compound	symmetry	system	method	remark	isotropic hyperfine constant a of yttrium-89 [MHz]	anisotropic ⁸⁹Y hyperfine parameter b (A∥ = a + 2b) [MHz]
cubic Y2O3	Ia-3	F on O's site next to F on O's site, charge -1, spin 1/2, about C1 symmetry, nucleus: Y with 6 O at 2.24 to 2.37 Å, 3.74 Å from the atom with the most spin	PBEsol on HSE06 geometries	hardly checked against measurements for such a metal; the orbital term is left out, and may be large; the isotropic part lacks core polarization	-17.2	-2.52